{"formula": "NiRhF6", "sg": "R-3", "case": "O substituting for F, 16.7% O", "xc": "PBEsol", "density of electronic states g(E) within roughly 0.4 eV on either side of the Fermi level [states/eV per atom]": 0.337, "spin polarization near E_F [%]": 23.29, "total spin magnetic moment of the cell [μB]": 2, "maximum spin magnetic moment on a single atom [μB]": 1.112}
{"formula": "AgAu₉Mg₂", "sg": "#123", "case": "Cd_Mg, 1 of 4 replaced", "xc": "HSEsol", "density of electronic states g(E) within roughly 0.4 eV on either side of the Fermi level [states/eV per atom]": 0.235}
{"formula": "Mo₂LaSi₂C", "sg": "#123", "case": "Ge_Si, 1 of 8 replaced", "xc": "LDA", "density of electronic states g(E) within roughly 0.4 eV on either side of the Fermi level [states/eV per atom]": 0.534}
{"formula": "Ir2Ni8Zn", "sg": "C2/m", "xc": "HSE06", "density of electronic states g(E) within roughly 0.4 eV on either side of the Fermi level [states/eV per atom]": 0.738}
{"formula": "Al₈Fe₄Nd", "sg": "#139", "case": "Fe_Al (q = 0) (14-fold site), simulation box of 26 atoms", "xc": "r2SCAN", "density of electronic states g(E) within roughly 0.4 eV on either side of the Fermi level [states/eV per atom]": 0.545, "spin polarization near E_F [%]": -25.07, "total spin magnetic moment of the cell [μB]": 23.59, "maximum spin magnetic moment on a single atom [μB]": 2.796}
{"formula": "CuHfSc", "case": "slab model of the (100) surface, about 8 Å thick, with lithium in place of the outermost copper", "xc": "r2SCAN", "remark": "doubtful", "WF [eV]": 3.17}
{"formula": "RuY₆O₁₂", "sg": "#148", "case": "Hᵢ (q = 0), simulation box of 38 atoms", "xc": "r2SCAN", "largest atomic shift in the host crystal [Å]": 0.331}
{"formula": "Sr₃Al₃SiGeNbO₁₄", "sg": "#143", "xc": "PBEsol", "remark": "doubtful", "directionally averaged hole effective mass (harmonic mean) [mₑ]": 3.067}
{"formula": "Mo₃TiS₂Te₆", "sg": "#156", "case": "Se_Te (site 1 of 6), 1 of 24 replaced", "xc": "LDA", "remark": "doubtful: it includes the strain energy of another functional's geometry", "energy of substitution [eV]": -0.89}
{"formula": "Zn₂AuNi₃", "sg": "#123", "xc": "PBEsol", "remark": "without LO-TO splitting", "highest Γ-point phonon frequency [cm-1]": 255}
{"formula": "Nb₃TiC₂As₂", "sg": "#156", "xc": "BEEF-vdW", "density of electronic states g(E) within roughly 0.2 eV on either side of the Fermi level [states/eV per atom]": 0.288}
{"formula": "Cu₅AgPt₄", "sg": "#123", "case": "(101) surface, 10.8 Å slab", "xc": "HSE06", "theoretical band gap [eV]": 0.00}
{"formula": "TaWCo3", "sg": "Cc", "xc": "PET-OMat-S (machine-learned potential)", "modulus of rigidity (Hill average) [GPa]": 72.07, "isotropic Young's modulus in the Voigt–Reuss–Hill (VRH) scheme [GPa]": 196.6, "highest phonon frequency at q = 0 for the cell used in the calculation [cm-1]": 312.9, "Ta₂Co₃–W₂Co₃ mixing energy (Fdd2 endmembers as reference) [meV/atom]": -4.376, "Poisson's ratio (Hill)": 0.364, "polycrystalline longitudinal elastic wave velocity v_l [km/s]": 4.941}
{"formula": "Pt2In3", "sg": "P-3m1", "case": "Ir substituting for In (6-fold site), 1 in 18", "xc": "MACE-MPA-0 (machine-learned potential)", "energy of substitution [eV]": 1.58}
{"formula": "NbTe5", "sg": "Cmcm", "case": "Ta substituting for Nb, 1 in 6", "xc": "MACE-MPA-0 (machine-learned potential)", "remark": "doubtful: it includes the strain energy of another functional's geometry", "energy of substitution [eV]": 0.34}
{"formula": "Cu₄O₃", "sg": "#141", "case": "C_O (site 1 of 2), 1 of 12 replaced", "xc": "r2SCAN", "a [Å]": 5.812, "c [Å]": 9.807, "average distance from the dopant site to its 4 nearest neighbors [Å]": 1.880, "volume change per atom [%]": -0.102}
{"formula": "Ag₃I₂ClBr₆", "sg": "#12", "xc": "r2SCAN", "electron effective mass [mₑ]": 0.49}
{"formula": "ordered Ga₀.₂₅Al₀.₇₅As", "sg": "#160", "case": "V_Al (q = 0) (site 3 of 6), 48-atom host supercell, chemical potentials taken from the elemental phases", "xc": "HSE06", "remark": "doubtful: it includes the strain energy of another functional's geometry", "defect formation enthalpy ΔH_f [eV]": 5.08}
{"formula": "SnCs₂Cl₂I₂", "sg": "#139", "case": "(100) surface, 5.5 Å slab", "xc": "HSE06", "theoretical smallest direct gap [eV]": 3.490, "observed": "bulk SnCs2Cl2I2 (I4/mmm): optical gap 2.62 eV (powder, diffuse reflectance)"}
{"formula": "InTeS", "sg": "#14", "case": "(010) surface, 10.4 Å slab", "xc": "PBEsol+D3(BJ)", "theoretical band gap [eV]": 0.80}
{"formula": "AuPS2", "case": "neutral S-on-P antisite in a sheet, 32-atom cell", "xc": "r2SCAN", "z_max − z_min of the atomic positions [Å]": 3.591, "average outward relaxation of the first-neighbor shell around the defect [Å]": 0.091, "largest atomic shift in the host crystal [Å]": 0.691}
{"formula": "CuMgP", "sg": "#129", "xc": "mTASK", "theoretical band gap [eV]": 0.96}
{"formula": "CuFeI4", "sg": "C2", "case": "Mn substituting for Fe, 1 in 6", "xc": "BEEF-vdW", "total spin magnetic moment of the cell [μB]": 0.998, "maximum spin magnetic moment on a single atom [μB]": 4.090}
{"formula": "Al₂Ga₈Zn", "sg": "#123", "case": "V_Ga (q = 0) (site 2 of 3), simulation box of 33 atoms", "xc": "HSE06", "density of electronic states g(E) within roughly 0.4 eV on either side of the Fermi level [states/eV per atom]": 0.341}